DFT results

Calculations on the (1 1 0) facet of CuPtSc (space group I4mm) (film thickness 9.5 Å) with r2SCAN meta-GGA yield an average nearest-neighbor distance of 2.662 Å, a slab thickness d between the centres of the outermost atoms of 7.327 Å and a smallest interatomic separation of 2.611 Å.

Calculations on the (1 1 0) facet of ZnAu2Mn (space group Fm-3m) (film thickness 8.9 Å) with r2SCAN meta-GGA yield an average nearest-neighbor distance of 2.725 Å, a slab thickness d between the centres of the outermost atoms of 6.807 Å and a smallest interatomic separation of 2.698 Å.

Calculations on the (0 0 1) facet of Cr2V3 (space group I4/mmm) (film thickness 7.3 Å) with r2SCAN meta-GGA yield an average nearest-neighbor distance of 2.436 Å, a slab thickness d between the centres of the outermost atoms of 5.483 Å and a smallest interatomic separation of 2.410 Å.

With DFT (PBEsol), we obtain for a thin (110)-oriented layer of CoRu2Sc3 (slab thickness ca. 9 Å, Miller indices {110} in the underlying cubic lattice, Mg substitution at the outermost Co positions) an average nearest-neighbor distance of 2.658 Å, a thickness t measured between outermost atomic centres of 8.772 Å and a nearest-neighbour separation between a substitutional atom and the host film of 3.015 Å.

Calculations on the (10-10) surface of LaAg3Zn2 (space group P63/mmc) (3.9 Å film) with r2SCAN meta-GGA yield an average nearest-neighbor distance of 2.739 Å, a slab thickness d between the centres of the outermost atoms of 2.482 Å and a smallest interatomic separation of 2.627 Å.

With r²SCAN+D3(BJ), we obtain for a 2D sheet of FeNbSe2 (space group P21/c) (1-layer slab) an average nearest-neighbor distance of 2.469 Å, a thickness t measured between outermost atomic centres of 4.117 Å, a cell length a of 6.150 Å and a b-axis length of 7.914 Å.

Calculations on the (100) surface of CuAsSe (space group Pnma) (5.8 Å film) with r2SCAN meta-GGA yield an average nearest-neighbor distance of 2.325 Å, a slab thickness d between the centres of the outermost atoms of 4.069 Å and a smallest interatomic separation of 2.317 Å.

With r²SCAN+rVV10, we obtain for a sheet of ScGeBiTe4 (space group R3m) (1 layer) an average nearest-neighbor distance of 2.954 Å, a thickness t measured between outermost atomic centres of 10.68 Å and a cell length a of 4.244 Å.

With DFT (PBEsol), we obtain for a thin (100)-oriented layer of NiPt3 (~8 Å thick, outermost Ni replaced by V) an average nearest-neighbor distance of 2.621 Å, a thickness t measured between outermost atomic centres of 5.780 Å and a nearest-neighbour separation between a substitutional atom and the host film of 2.555 Å.

Calculations on the (1 1 0) facet of NaCl-type BiPu (film thickness 8.9 Å) with DFT (PBEsol) (remark: not the ground state) yield an average nearest-neighbor distance of 3.137 Å, a slab thickness d between the centres of the outermost atoms of 7.090 Å and a smallest interatomic separation of 3.104 Å.

Calculations on the (1 0 0) facet of Al2Co3B2 (space group Cmmm) (film thickness 4.4 Å) with DFT (PBEsol) yield an average nearest-neighbor distance of 2.090 Å and a smallest interatomic separation of 1.785 Å.

With HSE06 hybrid DFT, we obtain for the (1 1 0) facet of Mg2GeO4 (space group Pbam) (film thickness 8.9 Å) an average nearest-neighbor distance of 1.901 Å, a slab thickness d between the centres of the outermost atoms of 7.585 Å and a smallest interatomic separation of 1.800 Å.